| Compound | Symmetry | Theory | CIE L* | CIELAB a* (+ red, − green) | Yellowness (b*) | Chroma C* |
|---|---|---|---|---|---|---|
| NbW4 | C2/m, no. 12 | DFT-r2SCAN | 79 | 2 | 2 | 3 |
| La2SnBi | Cmcm, no. 63 | r²SCAN+rVV10 | 71 | 1 | 0.00 | 1 |
| NbW5Mo6 | Immm, no. 71 | DFT-r2SCAN | 79 | 2 | -2 | 3 |
| La4YS4 | I4/m | r²SCAN+rVV10 | 67 | 10 | 12 | 15 |
| Ca5Ag3 | I4/mcm, no. 140 | DFT-r2SCAN | 88 | 2 | 5 | 6 |
| NiAs-type NbS | P63/mmc | DFT-r2SCAN | 81 | 0.00 | 0.00 | 1 |
| ScZnAl | P-6m2, no. 187 | DFT-r2SCAN | 74 | 2 | 9 | 9 |
| Ba3Pt3Sn | Cmcm, no. 63 | DFT-r2SCAN | 73 | -1 | 8 | 8 |
| Sr4ScTi3O12 | Im-3m, no. 229 | DFT-r2SCAN | 44 | 0.00 | -6 | 6 |
| NbIrPd | Cmcm, no. 63 | DFT-r2SCAN | 80 | 1 | -4 | 4 |
| Bi2InS4 | Pbam, no. 55 | DFT-r2SCAN | 66 | -5 | -9 | 10 |
| Ba2Cu2SbAs | P-6m2, no. 187 | r²SCAN+rVV10 | 71 | -3 | 7 | 8 |